compound	system	theory	remark	result
Si-N cleavage reaction in silicon nitride wet etching by aqueous H₂F₃⁻ (model cluster Si(NHSiH₃)(NH₂)₂-NHSiH₃)	3 extra explicit H2O, [etchant] = 1 M, associative pathway	ωB97M-V/SMD//B3LYP-D4	this method missed its lab check	Gibbs free energy of the third intermediate (adduct) relative to the separated reactants at 25 °C -71.7 kJ/mol; Gibbs free energy of the fourth intermediate (adduct) relative to the separated reactants at 25 °C -37.1 kJ/mol; TS5 Gibbs free energy w.r.t. reactants at infinite separation (H transfer, 25 °C) -31.0 kJ/mol; free-energy difference at 25 °C (fifth intermediate, an adduct, minus separated reactants) -41.4 kJ/mol; relative free energy of TS6 (Si-N scission, 25 °C, isolated reactants = 0) -35.0 kJ/mol; G(product complex) − G(separated reactants) at 25 °C -81.9 kJ/mol
Co(0001) (clean surface)	surface Co atom (bonded to H and 9 Co; level with the adsorbate-free surface's top heavy atom; one of 2 alike) beside the adsorbed product of the step GeH4 → GeH3* + H*, coverage = 1.19/nm2	PBEsol ΔSCF on r2SCAN+rVV10 geometries	its lab check passed, but had no case like this; its calibration, in a metal, may not carry over; the product may have lower forms; about the mean of a spin-split line	Co 2p3/2 core-level binding energy relative to E_F (calibrated against one experimental peak) 778.22 eV
the reaction Cu(hfac)2(g) + 2 [Al(CH3)2Cl]2(g) + 21/2 H2(g) → CuAl(s) + Al(hfac)(CH3)2(g) + 2 Al(CH3)Cl2(g) + CH3CCH(g) + C2H4(g) + 4 CH4(g) + 2 H2O(g) + 6 HF(g)	hfac: hexafluoroacetylacetonate	r2SCAN+rVV10//rev-vdW-DF2	this method missed its lab check, putting depositions too far uphill	reaction energy without zero-point or thermal corrections -5.62 eV; thermodynamic driving force as ΔG of reaction at 200 °C, each gas at 1 bar -7.79 eV; thermodynamic driving force as ΔG of reaction at 300 °C, each gas at 1 bar -8.51 eV; thermodynamic driving force as ΔG of reaction at 400 °C, each gas at 1 bar -9.20 eV
a-GaZnO (Ga:Zn = 1:1)	O atom (bonded to 1 Ga and 3 Zn at 1.84 to 2.11 Å) (the higher in coupling of 2 such), defect-free, melt-quenched sample 7	r2SCAN with semicore states	such values missed their lab check; a learned potential made the glass	¹⁷O NMR quadrupolar coupling parameter C_Q 2.65 MHz